Calculated properties

| formula | system | functional | remark | result |
|---|---|---|---|---|
| Mg4/Ir(111) | most stable isomer not lying flat on the surface | r2SCAN+rVV10 | - | minimum Mg-Mg interatomic distance in the cluster 3.03 angstrom; shortest bond length to surface Ir 2.55 angstrom; overall charge state of the cluster from Bader charge analysis 3.41 e; net spin magnetization of the cluster by Hirshfeld partitioning 0.9 Bohr magnetons; E_adh, frozen free-cluster reference (positive = bound) 7.81 eV |
| Mg5/Pt(111) | lowest in energy among the flat-lying isomers | r2SCAN+rVV10 | the program warned about an electronic state | minimum Mg-Mg interatomic distance in the cluster 3.20 angstrom; shortest bond length to surface Pt 2.52 angstrom; overall charge state of the cluster from Bader charge analysis 6.28 e; net spin magnetization of the cluster by Hirshfeld partitioning 0.0 Bohr magnetons; E_adh, frozen free-cluster reference (positive = bound) 15.08 eV |
| cluster of 5 magnesium atoms on the bare (001) face of C54 TiSi2 | lowest in energy among the flat-lying isomers | r2SCAN+rVV10 | the thin slab distorts; the surface is metastable, as it has a lower form | minimum Mg-Mg interatomic distance in the cluster 2.86 angstrom; shortest bond length to surface Si 2.60 angstrom; net spin magnetization of the cluster by Hirshfeld partitioning 0.0 Bohr magnetons; E_adh, frozen free-cluster reference (positive = bound) 7.46 eV |
| 6-atom Mg cluster on bare β-Mo2N(001) | lowest in energy among the flat-lying isomers | DFT (PBEsol) | - | minimum Mg-Mg interatomic distance in the cluster 3.01 angstrom; shortest bond length to surface N 2.11 angstrom; overall charge state of the cluster from Bader charge analysis 5.95 e; net spin magnetization of the cluster by Hirshfeld partitioning 0.0 Bohr magnetons; E_adh, frozen free-cluster reference (positive = bound) 11.52 eV |
| a 4-atom Mg cluster on bare NiAl(110) | lowest flat-lying form | r2SCAN+rVV10 | - | minimum Mg-Mg interatomic distance in the cluster 3.11 angstrom; shortest bond length to surface Ni 2.54 angstrom; overall charge state of the cluster from Bader charge analysis 4.02 e; net spin magnetization of the cluster by Hirshfeld partitioning 0.0 Bohr magnetons; E_adh, frozen free-cluster reference (positive = bound) 7.72 eV |